Computed values

Crystal & Case & Method & Remark & Result \\
\hline
2H-AlN & defect pair of a substitutional O impurity at the N site and a substitutional Zn impurity at the Al site, in the q = 0 charge state & r²SCAN & such values missed their lab check, which had only other elements & initial-state E$_{B}$(defective) − E$_{B}$(pristine) for Al 2p, averaged over 3 atoms 2.4 Å from the defect center 0.52 eV; initial-state E$_{B}$(defective) − E$_{B}$(pristine) for Al 2p, averaged over 2 atoms 3.3 Å from the defect center -0.18 eV; initial-state E$_{B}$(defective) − E$_{B}$(pristine) for Al 2p, averaged over 2 atoms 3.7 Å from the defect center -0.16 eV; initial-state E$_{B}$(defective) − E$_{B}$(pristine) for Al 2p, averaged over 2 atoms 3.9 Å from the defect center -0.18 eV \\
reaction Ti(CH$_{3}$)* → Ti* + CH$_{3}$* on Si/Ti-terminated Ti$_{5}$Si$_{3}$(0001) & - & rev-vdW-DF2 & this method missed its lab check; the program warned about an electronic state & activation barrier relative to the adsorbed reactant 0.66 eV \\
a single Rh adatom on bare α-quartz SiO2(0001), closed by siloxane bridges & - & r²SCAN+rVV10 & this method missed its lab check on barriers; the search for paths was incomplete; the adatom is metastable, as it's lower once it enters or rearranges the surface; it may sink or react before it hops; a lower route may have been missed; assumes that the spin changes freely along the path; functionals disagree on its spin & hopping diffusion barrier E$_{hop}$ along the lowest-barrier direction 0.200 eV; hopping barrier in the direction with the second-lowest diffusion barrier 0.209 eV \\
exchange reaction RhCl(CO)$_{2}$(g) + GeH$_{4}$(g) → RhH(CO)$_{2}$(g) + GeH$_{3}$Cl(g) & - & transition-state theory with Eckart tunneling on PW6B95-D3(BJ)//ωB97X-D3(BJ) & not checked against measurements; overstated, as the saddle lies below the reactants & log10 of the high-pressure-limit rate constant (cm³ molecule⁻¹ s⁻¹) at 100 °C -10.8; log10 of the high-pressure-limit rate constant (cm³ molecule⁻¹ s⁻¹) at 200 °C -10.7; log10 of the high-pressure-limit rate constant (cm³ molecule⁻¹ s⁻¹) at 300 °C -11.0; log10 of the high-pressure-limit rate constant (cm³ molecule⁻¹ s⁻¹) at 400 °C -11.3 \\
layered hexagonal ZnO alloyed with Ca (8.33% of the cation sublattice), flat layers imposed & ε$_{xx}$ = ε$_{yy}$ = -1% referred to the wurtzite phase's (0001) plane, one SQS realization, Zn$_{44}$Ca$_{4}$O$_{48}$ & LDA & not checked against measurements & energy referenced to the wurtzite film 285.5 meV per formula unit \\
5-atom Fe nanocluster on β-Si$_{3}$N$_{4}$(10$\bar{1}$0) whose surface holds 4.5 NH$_{2}$ and 4.5 NH per nm² & most favorable stacked or standing-up configuration & r²SCAN+rVV10 & - & minimum Fe–Fe distance within the cluster 2.33 Å; shortest distance to a surface N atom 2.11 Å; net Bader charge of the cluster 0.12 e; sum of the Hirshfeld spin moments of the cluster atoms 15.7 Bohr magnetons; cluster/support interaction energy with the isolated cluster kept at its adsorbed geometry (positive for attraction) 3.07 eV \\
wurtzite GaN & defect pair of a substitutional P impurity at the N site and a Ga-site vacancy, charge -3, Cs symmetry, local vibrational mode: the 3rd highest of 3, in a phonon gap & r²SCAN & its lab check passed, but had no case like this & ω$_{harm}$ 400 cm^-1 \\
the first transition state in the aqueous oxidation of the Ge-Si bond of Ge(OH)-Si at a corner of a ten-atom cage cut from silicon and capped with H, as on a (111) face, with Si elsewhere (a cluster model of SiGe) by HO2⁻ & 3 further explicit waters, etchant at 1 mol/L, multistep oxidation; at this point: Si-O forms & ωB97M-V/SMD//B3LYP-D4 & - & WBI of the Ge–Si bond to the leaving group 0.95; intrinsic atomic orbital (IAO) charge on the Ge center 0.34 e; q$_{IAO}$(leaving Si) 0.30 e \\